Computed values

ordered Cd0.5Hg0.5Se (space group Cm), (010) face, 10.8 Å slab / HISS / ionization potential: 6.25 eV
In3P2As (space group C2), (100) face, 18.9 Å slab / PBEsol+D3 / ionization potential: 4.95 eV
AlP3, (10-11)-oriented film, thickness ≈ 10 Å / HSE (remark: doubtful: this k-mesh is coarse for a metal) / ionization potential: 4.93 eV
SnSSe, sulfur-site arsenic in a sheet, substituted fraction x = 1/12 / r²SCAN / ionization potential: 6.39 eV
Ag2AsSe3 (space group Imm2), (100) face, 9.1 Å slab / MS0 / ionization potential: 5.41 eV
BiSrF5 (space group C2/c), (010) face, 8.0 Å slab / GGA-PBEsol / ionization potential: 6.12 eV
RhPoBr, isolated sheet / DFT-LDA / ionization potential: 5.22 eV
SrAsH (space group P21/m), (110) face, 6.3 Å slab / GGA-PBEsol / ionization potential: 3.71 eV